DFT results

WZr₃N₆ [Cmc2₁], neutral Zr vacancy (VZr) (site 2 of 2), 40-atom host supercell
functional: RS-DDH
calculated largest spacing between adjacent energy levels near the Fermi level: 1.476 eV
calculated highest occupied to lowest unoccupied eigenvalue gap: 1.476 eV